## monoclinic ordered Mg0.4Zn0.3Cd0.3Se0.8Te0.2 (space group Cm, #8)
SevenNet-l3i5+D3(BJ) (machine-learned potential) results
E_mix (ref. Mg2Zn3Se4Te and Mg2Cd3Se4Te, both R3m): -0.028 meV per atom